Calculated properties

Cu3Ga2P4 (space group Pm); r2SCAN+rVV10; net moment 0.00 μB/atom
C6Mo4ReW (space group P-62m, no. 189); r²SCAN; net moment 0.00 μB/atom
Bi2Mo2O7 (space group Fd-3m, no. 227); r2SCAN+rVV10; net moment 0.36 μB/atom
Ag2AsBiSr2 (space group Pmmn, no. 59); r2SCAN+rVV10; net moment 0.00 μB/atom
O2Zn3 (space group Cmc21, no. 36); r²SCAN; net moment 0.00 μB/atom
GeV8W (space group C2/m, no. 12); r²SCAN; net moment 0.15 μB/atom
F7LaRu (space group P2/c, no. 13); r2SCAN+rVV10 (remark: the magnetic order is undecided); net moment 0.00 μB/atom
Be15Fe2Hf2 (space group R-3m, no. 166); r²SCAN; net moment 0.00 μB/atom
Ba5Zr2P3 (space group P2/m); r²SCAN (remark: the magnetic order is undecided); net moment 0.09 μB/atom
CuInMg2Se4 (space group I-4, no. 82); r2SCAN+rVV10; net moment 0.00 μB/atom
AuDyPt (space group Cmcm, no. 63); r²SCAN (remark: 4f moments left out); net moment 0.00 μB/atom
Ru6Si (space group P63/m, no. 176); r²SCAN; net moment 0.00 μB/atom
AgAu4GaZn4 (space group P4/m, no. 83); r2SCAN+rVV10; net moment 0.00 μB/atom
Nb5Fe2Al13 (space group I4/m); GGA-PBEsol; net moment 0.00 μB/atom
O7V3 (space group I4/mmm, no. 139); r²SCAN (remark: the magnetic order is undecided); net moment 0.10 μB/atom
Cu3OCl2 (space group C2/c); r2SCAN+U (remark: the magnetic order is undecided); net moment 0.00 μB/atom
Bi2Se6Te (space group P21, no. 4); r2SCAN+rVV10; net moment 0.00 μB/atom
AlMn4Ti5 (space group P4/mmm, no. 123); GGA-PBEsol (remark: the magnetic order is undecided); net moment 0.12 μB/atom
AlSiTe3 (space group P-31m); r2SCAN+rVV10; net moment 0.00 μB/atom
W9O3N13 (space group Cm); HSE; net moment 0.04 μB/atom
Fe2Fr3NiO6 (space group P-3, no. 147); r2SCAN+U; net moment 0.00 μB/atom
La5Si3O (space group I4/mcm); r²SCAN; net moment 0.12 μB/atom
BiILi2O5 (space group P-1, no. 2); r²SCAN; net moment 0.00 μB/atom
CoIrTi4 (space group I41/amd, no. 141); r²SCAN (remark: the magnetic order is undecided); net moment 0.00 μB/atom
Fe11O16 (space group Cm); r2SCAN+U (remark: the magnetic order is undecided); net moment 0.96 μB/atom
F6NbY (space group P63/mmc, no. 194); r²SCAN (remark: the magnetic order is undecided); net moment 0.12 μB/atom
BaGeO6S (space group P21/m, no. 11); r²SCAN; net moment 0.00 μB/atom
LiFeSe2 (space group P3m1); r2SCAN+rVV10; net moment 0.00 μB/atom
Ba2GaGe2 (space group Cmcm, no. 63); r²SCAN; net moment 0.00 μB/atom
O6SbScTi (space group Pbcn, no. 60); r2SCAN+rVV10; net moment 0.00 μB/atom
BaCu4O5 (space group I4/mmm, no. 139); r²SCAN; net moment 0.00 μB/atom
BiCo2Hf (space group P63/mmc, no. 194); r2SCAN+rVV10; net moment 0.64 μB/atom